crystal	system	method	remark	result
H-passivated Si(110) with a single H bonded to every outermost Si atom	reaction Si-H* + SiH3Cl → Si-Cl* + SiH4, 1.25 nm² cell, gas at 10 Pa	transition-state theory on HSE06-D3(BJ)//r2SCAN+rVV10	r2SCAN+rVV10 missed its lab check on sticking probabilities	Arrhenius parameter Ea for the rate constant from the adsorbed state at 250 °C 1.82 eV; log10 k_fwd (k_fwd in s⁻¹, adsorbed reactant) at 250 °C -6.1; lg(k_rev/s⁻¹), T = 250 °C -7.4; decadic logarithm of the reaction probability per incident molecule at 250 °C -19.1
methylated amorphous SiO2 (a model of SiOCH), with 2.8 Si-CH3 and 1.4 OH per nm², carrying the product of Ru(chd)(CO)3 → Ru(chd)(CO)2* + CO	reaction Ru(chd)(CO)2* + H2 → Ru(chd)(CO)2(H2) (which leaves the surface), 1.45 nm² cell, gas at 10 Pa	transition-state theory on optB88-vdW//r2SCAN+rVV10	not checked against measurements; one patch of a glass that a learned potential made; the slab may have a lower form	Arrhenius parameter Ea for the rate constant from the adsorbed state at 250 °C 0.36 eV; log10 k_fwd (k_fwd in s⁻¹, adsorbed reactant) at 250 °C 8.6; lg(k_rev/s⁻¹), T = 250 °C 10.2; log10 of the rate coefficient for desorption of the gaseous product in s⁻¹ at 250 °C 12.2; decadic logarithm of the reaction probability per incident molecule at 250 °C -3.3
clean Mo(110)	reaction MoCp2H2 → C10H11Mo* + H* (by C-H scission; MoCp2H2 = bis(cyclopentadienyl)dihydridomolybdenum) at a full inhibitor layer of aniline (bound by aniline → C6H6N* + ½ H2; 2.6 per nm²), 1.54 nm² cell, gas at 10 Pa	transition-state theory on optB88-vdW//r2SCAN+rVV10	not checked against measurements; an upper limit; from a constrained structure, not a true saddle; the true top may be higher; with estimated vibrations	Arrhenius parameter Ea for the rate constant from the adsorbed state at 250 °C 2.09 eV; log10 k_fwd (k_fwd in s⁻¹, adsorbed reactant) at 250 °C -8.2; decadic logarithm of the reaction probability per incident molecule at 250 °C -18.1
a-Si3N4 with 4.3 NH2/nm² and 4.3 NH/nm²	reaction N-H* + hexyne → N-(hexyne·H)* (hexyne = 3-hexyne), 1.16 nm² cell, gas at 10 Pa	transition-state theory on optB88-vdW//r2SCAN+rVV10	r2SCAN+rVV10 missed its lab check on sticking probabilities; its edge-sharing tetrahedra may be unusually reactive; one patch of a glass that a learned potential made; the slab has a lower form	Arrhenius parameter Ea for the rate constant from the adsorbed state at 250 °C 1.86 eV; log10 k_fwd (k_fwd in s⁻¹, adsorbed reactant) at 250 °C -6.8; lg(k_rev/s⁻¹), T = 250 °C -10.7; decadic logarithm of the reaction probability per incident molecule at 250 °C -16.1
clean Cu(111)	reaction HfCp(NMe2)3 → C11H22HfN3* + H* (by C-H scission; HfCp(NMe2)3 = (cyclopentadienyl)tris(dimethylamido)hafnium) at a full inhibitor layer of ethanethiol (bound by EtSH → C2H5S* + ½ H2; 6.1 per nm²), less one molecule per cell,, 1.48 nm² cell, gas at 10 Pa	transition-state theory on rev-vdW-DF2//r2SCAN+rVV10	not checked against measurements; the inhibitors move aside, over an unknown barrier; with estimated vibrations	Arrhenius parameter Ea for the rate constant from the adsorbed state at 250 °C 1.51 eV; log10 k_fwd (k_fwd in s⁻¹, adsorbed reactant) at 250 °C -1.9; decadic logarithm of the reaction probability per incident molecule at 250 °C -16.5
clean W(110)	reaction [C2H6N]* + HfCl4 → Cl* + [C2H6N]HfCl3 at a full inhibitor layer of bis(dimethylamino)dimethylsilane (bound by SiMe2(NMe2)2 → SiC4H12N* + C2H6N*; 1.3 per nm²), 1.48 nm² cell, gas at 10 Pa	transition-state theory on optB88-vdW//r2SCAN+rVV10	not checked against measurements; with estimated vibrations	Arrhenius parameter Ea for the rate constant from the adsorbed state at 250 °C 0.64 eV; log10 k_fwd (k_fwd in s⁻¹, adsorbed reactant) at 250 °C 5.6; lg(k_rev/s⁻¹), T = 250 °C 5.9; log10 of the rate coefficient for desorption of the gaseous product in s⁻¹ at 250 °C 12.6; decadic logarithm of the reaction probability per incident molecule at 250 °C -6.9
bare TiN(100)	reaction Hf(NMe2)4 → C8H23HfN4* + H* (by C-H scission, on the surface's metal atoms; Hf(NMe2)4 = tetrakis(dimethylamido)hafnium) at a full inhibitor layer of 3-hexyne (bound by hexyne → C6H9* + ½ H2; 2.8 per nm²), 1.78 nm² cell, gas at 10 Pa	transition-state theory on optB88-vdW//r2SCAN+rVV10	not checked against measurements; from a constrained structure, not a true saddle; its electronic state is in doubt; with estimated vibrations	Arrhenius parameter Ea for the rate constant from the adsorbed state at 250 °C 1.44 eV; log10 k_fwd (k_fwd in s⁻¹, adsorbed reactant) at 250 °C -6.1
a-HfO2 (6.7 OH/nm²)	reaction O-H* + HfCl4 → O-HfCl3* + HCl at a full inhibitor layer of 3-hexyne (bound by hexyne + H* → C6H11*; 2.5 per nm²), 1.19 nm² cell, gas at 10 Pa	transition-state theory on r2SCAN+rVV10	not checked against measurements; includes a rearrangement of the surface; one patch of a glass that a learned potential made; with estimated vibrations	Arrhenius parameter Ea for the rate constant from the adsorbed state at 250 °C 1.18 eV; log₁₀ of the Arrhenius prefactor for the surface reaction starting from the adsorbed state, in s⁻¹, at 250 °C 13.1; log10 k_fwd (k_fwd in s⁻¹, adsorbed reactant) at 250 °C 1.8; lg(k_rev/s⁻¹), T = 250 °C 10.6; Ea for desorption of the gaseous product (Arrhenius, 250 °C) 0.14 eV; base-10 logarithm of the Arrhenius A factor for release of the gaseous product from the surface, in s⁻¹, at 250 °C 14.2